Computed values

H interstitial defect in amorphous In2O3, N = 180 atoms, sample 3, EF − E_CBM = 0, with respect to ½H2 by HISS (remark: a learned potential made the glass; the activation energy is too high, to judge by measurements) => formation energy of the most stable site plus percolation barrier for migration, charge +1 0.04 eV
monoclinic hafnium(IV) oxide, pair made of a missing O atom and an Al atom occupying a Hf lattice site (VO–AlHf), O site with Hf coordination number 4 and average bond distance 2.20 Å, supercell moment 0 μB for charge -1, 1 μB for charge -2 by DD-r2SCAN (remark: the pair isn't bound at some charges; such values missed their lab check) => vertical excitation energy from the defect level to the CBM, initial charge state -2 1.40 eV
surface reaction N2O* → NO* + N* over Ir(111) in the presence of 3.1 adsorbed acac groups per nm², 1.61 nm² cell, acac: acetylacetonate by r2SCAN+rVV10//rev-vdW-DF2 (remark: the same calculation in rev-vdW-DF2 missed its lab check on clean surfaces' barriers; the layer has a lower arrangement that the search missed; the barrier may be far too high, as the path may not begin at the reactant's lowest pose; the search may have missed a lower arrangement of the layer) => energy of the activated complex relative to the reactant in the gas phase -0.08 eV
wurtzite GaN in P63mc, Li on Ga's site next to interstitial H, charge 0, spin 1/2, about Cs symmetry, nucleus: H with 1 N at 1.01 Å and 1 Li at 1.90 Å, part of the defect, 2.82 Å from the atom with the most spin by DFT-HSE06 => A_iso(¹H) 0.47 MHz, axial component b of the ¹H hyperfine tensor (with A∥ = a + 2b) 3.28 MHz, Voronoi spin population of the atom 0.003 electrons
Si at the (21-31) twin boundary in hcp Ru, 1.07 solute atoms per nm² by DFT-PBEsol (remark: the same calculation in r2SCAN missed its lab check) => most negative segregation energy among the sites, from the most stable site in bulk Ru (negative = attractive) -1.16 eV
(CH3)3CNH2 adsorbed on Mo(110) precovered with 1.1 PhMe per nm², 1.75 nm² cell by rev-vdW-DF2 => Bader net charge Q_ads -0.02 e, adsorption-induced work function change -0.45 eV, top harmonic vibrational frequency of the adsorbed species 3320 cm-1
amorphous Ga-Zn oxide (Ga:Zn = 2:1), O atom (bonded to 2 Ga and 1 Zn; 2.71 Å from the defect) at an O vacancy holding one H (charge -1; as H on metal; the missing O was bonded to 2 Ga and 1 Zn; nearest metals Ga at 1.8 Å, Ga at 1.9 Å, Ga at 3.1 Å, Ga at 3.1 Å and Zn at 3.3 Å) by DFT-r2SCAN (remark: such values missed their lab check; a learned potential made the glass; metals trap two of the electrons) => ¹⁷O C_Q 6.01 MHz, EFG asymmetry parameter η 0.18
amorphous In-Zn-O with In:Zn = 1:2, Zn atom (bonded to 4 O; 3.95 Å from the defect) at an O vacancy with one H 4.2 Å away (charge -1; as H on metal; the missing O was bonded to 2 In and 2 Zn; the metals nearest to the vacant site are In at 1.6 Å, Zn at 2.0 Å, Zn at 2.5 Å, In at 3.1 Å and Zn at 3.3 Å) by DFT-r2SCAN (remark: not checked against measurements; a learned potential made the glass; it may ionize in a larger cell; metals trap two of the electrons, and in HSE06 such forms are almost never as stable as charge +1; without the cell's charged background, about 0.2 eV higher per unit of positive charge; with the core hole its sign may differ) => Zn 1s XPS binding energy shift (initial-state approximation) referenced to the mean of all Zn sites in the defect-free film -0.27 eV, change in the atom's initial-state Zn 1s binding energy on introducing the defect -0.05 eV
amorphous Ga-Zn oxide (Ga:Zn = 5:1), Ga atom (bonded to 4 O; 3.82 Å from the defect) at an O vacancy holding two H (charge +2; as one H on metal and a hydroxyl; the missing O was bonded to 3 Ga; nearest metals Ga at 1.8 Å, Ga at 1.8 Å, Ga at 2.5 Å, Ga at 3.3 Å and Ga at 3.4 Å) by DFT-r2SCAN (remark: such values missed their lab check; a learned potential made the glass) => NQCC C_Q for Ga-71 -20.8 MHz, EFG asymmetry parameter η 0.56
otherwise bare β2(2×4)-reconstructed GaAs(001) surface, reaction AsHC(CH3)3* → AsH* + H* + CH2C(CH3)2(g) (β-hydride elimination; the group's β H atom goes to a surface Ga atom that is two bonds from its site) at a threefold atom at the trench's edge and the dimer atom that it bears (Ga-AsHC(CH3)3 and As-H), 2.55 nm² simulation cell by r2SCAN+rVV10 (remark: not checked against measurements; a lower path may exist; the reference surface relaxed to a lower form) => forward reaction barrier, Ea,fwd 2.63 eV, reverse activation barrier with an intermediate as starting state 1.31 eV
Bi_6 on clean rutile TiO2(110), most favorable adsorption geometry found, cluster unreacted with the surface by DFT-PBEsol (remark: the same calculation in r2SCAN+rVV10 missed its lab check; depends on the slab's thickness) => Eb/n relative to isolated adatoms (positive = attractive) 1.52 eV, energy to remove one atom from the cluster as an isolated adatom 1.35 eV, average binding energy per atom of the supported cluster, free-atom reference (positive = bound) 2.56 eV, E_frag (4 + 2 atoms, fragments adsorbed) 1.42 eV, E_frag (3 + 3 atoms, fragments adsorbed) 0.99 eV
Rh adatom on Si-terminated RhSi(011) (MnP type, b < a < c setting) with 7.6 Cl nm⁻² preadsorbed, periodic surface cell of 1.58 square nanometres by rev-vdW-DF2 (remark: this method missed its lab check on clean surfaces; the surface itself rearranges) => formation energy against Rh(s) 0.23 eV, change in adsorption energy relative to the clean surface (positive = weaker binding) -0.47 eV
Nb(CH3)3Cl2 + Si2H6 → Nb(SiH3)(CH3)2Cl2 + SiH3CH3 (silylation, gas phase) by CCSD(T)//ωB97X-D3(BJ) (remark: not checked against measurements) => H(products) − H(reactants) at 298 K -17.5 kJ mol⁻¹
the aqueous cleavage of the Si-N bond of Si(NH2)2(OH)-NH2 (a cluster model of silicon nitride) by HO2⁻ (keeping its O-O bond), 3 further explicit waters, etchant at 1 mol/L, associative path by ωB97M-V/C-PCM//B3LYP-D4 (remark: this method missed its lab check; ωB97M-V's Si-N barriers are far below those from measured etch rates) => Δ‡G at 25 °C (greatest increase from the reactants or any preceding local minimum) 40.6 kJ mol⁻¹, decadic logarithm of the Eyring–Polanyi rate per bond in s⁻¹ at 25 °C with etchant at 1 mol dm⁻³ 5.7
SiO2/4H-SiC structure (polar faces) after nitridation, Si atom (bonded to 4 C at 1.85 to 1.93 Å; 1.8 Å from the defect's centre; 1.4 Å into the 4H-SiC from the interface at the C face (000-1) of 4H-SiC) at a C dangling bond (backed by three Si) (charge 0; spin moment 1 μB; 1.0 Å into the 4H-SiC from the interface at the C face (000-1) of 4H-SiC) in a stack by HSE06 ΔSCF (remark: atoms' shifts narrowly missed their lab check; one small model of the interface; the mean of any spin-split line; the frozen core made Si's shifts 12% too large in test molecules) => Si 2p CLS vs. the mean BE inside defect-free 4H-SiC 0.23 eV
amorphous SiO2 surface with 4.1 OH groups per nm², band of the Si-O stretch of OH bonded to Si (mixed with the motion of the slab's own bonds; the lower in wavenumber of 2 such; 4 modes per cell) at the reacting site before the step O-H* + SiMe3(OEt) → O-SiMe2(OEt)* + CH4, slab model with a cell area of 1.5 nm² by DFT-PBEsol (remark: such values missed their lab check in r2SCAN+rVV10; one small patch, and a learned potential made the glass) => harmonic vibrational frequency (intensity-weighted average) 944 cm-1
cubic SrTiO3 (Pm-3m) doped with W on 12.5% of the Ti sites (2.1×10²¹ cm⁻³), regularly spaced neutral dopants, constrained to the pristine r2SCAN cell, no SO coupling by DFT-r2SCAN (remark: the same calculation in HSE06 missed its lab check) => calculated energy gap change due to doping, between the band edges of host character 0.053 eV
rutile SnO2 in P42/mnm, Ga on Sn's site, charge +1, no free-carrier scattering, 1e20 defects/cm³, averaged over directions by PBEsol (partly with r2SCAN force constants) + T-matrix and Boltzmann transport (remark: the same calculation in r2SCAN missed its lab check on dopants that give free carriers) => phonon thermal conductivity at 300 K with the defect's mass mismatch but unchanged force constants 36.0 W/mK
O vacancy near the interface of SiO2 on the polar faces of Al0.25Ga0.75N, 1.1 Å into the amorphous SiO2 from interface 2, the N face, (000-1), of Al0.25Ga0.75N against SiO2, total charge 0, reaction: Si-Si + H2O → Si-OH + H-Si by r2SCAN + transition-state theory with a kT/h prefactor (remark: one path at one site in one model; the bonds that change differ from those named; an end point may not be fully relaxed; more than one step, with one saddle converged; the reactants have a lower arrangement; not checked against measurements) => order of magnitude, log10(k/s⁻¹), of the forward rate with zero-point vibrational energy correction at 125 °C -7.8, order of magnitude, log10(k/s⁻¹), of the forward rate with zero-point vibrational energy correction at 400 °C 0.9
amorphous In-Ga-Zn oxide (In:Ga:Zn = 1:3:6), O atom (bonded to 1 Ga and 3 Zn; to 1 Ga and 2 Zn without the defect; 3.19 Å from the defect) at interstitial H (charge +1; as a hydroxyl; nearest metals Zn at 2.4 Å, Zn at 2.4 Å, Zn at 2.6 Å, Ga at 2.8 Å and Zn at 2.8 Å) by HSE06 on r2SCAN geometries (remark: such values missed their lab check; a learned potential made the glass; includes a lasting rearrangement of the glass) => ¹⁷O C_Q -3.29 MHz
elemental rhodium (Rh) in Fm-3m, (5 3 -1) free surface, stepped surface with (110) terraces, unreconstructed by r2SCAN+rVV10 on rescaled PBEsol geometries (remark: not checked against measurements; run without spin, though a magnetic state lies lower) => surface formation energy 3.12 J/m2
(111) surface of germanium with one F atop every top-layer Ge atom, etch step (*Ge)3GeF + H2O(g) + H2O(g) → (*Ge)3Ge(OH) + HF(g) + H2O(g) (H2O replacing F, with a second H2O as the proton's relay), in-plane supercell area: 1.25 nm2 by ωB97M-V//r2SCAN+rVV10 (remark: not checked against measurements) => E_ads of both molecules together before reaction (negative if bound) -1.06 eV, energy change of reaction, separated reactants to products after desorption 0.12 eV, final-state energy before desorption, relative to the separated reactants -1.07 eV, total desorption energy of both gaseous products 1.19 eV
amorphous In-Ga oxide (In:Ga = 1:1), O atom (neighbours Ga at 1.87 Å (which has 5 O), In at 2.09 Å (5 O), In at 2.12 Å (5 O); 2.28 Å from the defect) at an O vacancy (charge +2; the missing O was bonded to 2 In and 2 Ga; nearest metals Ga at 2.0 Å, Ga at 2.1 Å, In at 2.4 Å, In at 2.5 Å and Ga at 3.2 Å) by LAK on r2SCAN geometries (remark: such values missed their lab check; a learned potential made the glass; the sign means little, as η is near 1) => ¹⁷O C_Q 3.56 MHz, EFG asymmetry parameter η 0.94
Al2O3 on Si(001), Al atom (bonded to 3 O at 1.81 to 1.96 Å and 1 Al at 2.66 Å; 1.3 Å from the defect's centre; 4.6 Å into the amorphous Al2O3 from the interface) at an O vacancy (charge 0; 3.8 Å into the amorphous Al2O3 from the interface) in a stack by HSE06 ΔSCF (remark: atoms' shifts narrowly missed their lab check; one small model of the interface; includes a wider rearrangement of the stack; the frozen core made Al's shifts 12% off in test molecules) => ΔEB(Al 2p) referenced to the average line position inside the a-Al2O3 layer without the defect -0.71 eV
wurtzite aluminium nitride, pair made of a S atom occupying a N lattice site and a Hf atom occupying an Al lattice site (SN–HfAl), charge 0, spin 1, about C3v symmetry, nucleus: N with 3 Al at 1.84 to 1.86 Å and 1 Hf at 2.10 Å, 2.1 Å from the atom with the most spin, mean of 3 alike by r2SCAN on HSE06 geometries => ¹⁴N nuclear quadrupole coupling constant -0.94 MHz, Voronoi spin population of the atom 0.068 electrons
beta-trisilicon tetranitride, C atom occupying a Si lattice site (CSi), spin magnetic moments of 1 and 0 μB in charge states +1 and 0, respectively by HISS (remark: one vibration describes it poorly; such values missed their lab check) => effective phonon energy ħΩ in charge state +1, along the +1/0 configuration coordinate 44 meV, mean number of phonons emitted (Huang–Rhys factor) on relaxing in charge state 0 from the charge +1 geometry 22, effective phonon energy ħΩ in charge state 0, along the +1/0 configuration coordinate 76 meV, luminescence band width at 0 K for capture of an electron by the defect with charge +1 0.44 eV
alpha-aluminum(III) oxide in R-3c, Co atom occupying an Al lattice site (CoAl), charge -2, spin 1, about C3 symmetry, nucleus: O with 3 Al at 1.77 to 1.87 Å and 1 Co at 2.04 Å, 2.04 Å from the atom with the most spin, mean of 3 alike by DFT-HSE06 => smallest-magnitude principal value of the ¹⁷O hyperfine tensor -10.6 MHz, principal component of A(¹⁷O) with the second-largest magnitude -10.7 MHz, ¹⁷O principal hyperfine coupling constant (largest in magnitude) -18.2 MHz, core-polarization contribution to the ¹⁷O isotropic hyperfine coupling constant 0.86 MHz
bare Cu(111) slab, surface Cu atom (bonded to 9 Cu, and to Sb of the adsorbate; level with the adsorbate-free surface's top heavy atom; one of 2 alike) beside intact adsorbed Sb(NMe2)3, adsorption density 1.14 nm⁻² by r2SCAN+rVV10 => length of the shortest copper–copper bond 2.47 angstrom, Cu-Cu bond length (max) 2.62 angstrom, length of the Cu-Sb bond to the adsorbed species 2.63 angstrom
amorphous In-Zn oxide (In:Zn = 2:1), O atom (bonded to 3 In; to 4 In without the defect; 2.47 Å from the defect) at an O vacancy holding two H (charge +2; as one H on metal and a hydroxyl; the missing O was bonded to 4 In; nearest metals In at 2.1 Å, In at 2.3 Å, In at 2.3 Å, In at 2.7 Å and Zn at 3.7 Å) by DFT-r2SCAN (remark: not checked against measurements; a learned potential made the glass; without the cell's charged background, about 0.2 eV higher per unit of positive charge; with the core hole its sign may differ) => O 1s XPS binding energy shift (initial-state approximation) referenced to the mean of all O sites in the defect-free film -0.25 eV, change in the atom's initial-state O 1s binding energy on introducing the defect 0.23 eV
dangling bond of N3≡Ga• type near the GaN(0001)/HfO2 interface, 0.7 Å into the GaN from interface 1, the Ga face, (0001), of GaN against HfO2, total charge 0, reaction: Ga-H + HF → Ga-F + H2 by r2SCAN + harmonic transition-state theory (remark: one path at one site in one model; only H's modes are counted, with one too many at the saddle; no tunnelling; not checked against measurements) => H/D KIE for the forward step at 125 °C 0.7, H/D KIE for the forward step at 400 °C 0.8, hydrogen-to-deuterium isotope effect on the backward reaction rate at 125 °C 0.8, hydrogen-to-deuterium isotope effect on the backward reaction rate at 400 °C 1.0
amorphous Ga2O3, O atom (bonded to 3 Ga; 2.96 Å from the defect) at an O vacancy (charge 0; the missing O was bonded to 3 Ga; nearest metals Ga at 1.6 Å, Ga at 1.8 Å, Ga at 2.1 Å, Ga at 3.1 Å and Ga at 3.3 Å) by DFT-r2SCAN (remark: such values missed their lab check; a learned potential made the glass) => ¹⁷O C_Q 5.95 MHz, EFG asymmetry parameter η 0.38
gas-phase ligand exchange between MoI4 and SiCl4 to form MoClI3 and SiCl3I by ωB97M-V//ωB97X-D3(BJ) (remark: not checked against measurements) => H(products) − H(reactants) at 298 K 25.5 kJ mol⁻¹, Gibbs free energy change for the reaction at 100 °C and 1 bar 14.3 kJ mol⁻¹, Gibbs free energy change for the reaction at 200 °C and 1 bar 11.2 kJ mol⁻¹, Gibbs free energy change for the reaction at 300 °C and 1 bar 8.2 kJ mol⁻¹, Gibbs free energy change for the reaction at 400 °C and 1 bar 5.1 kJ mol⁻¹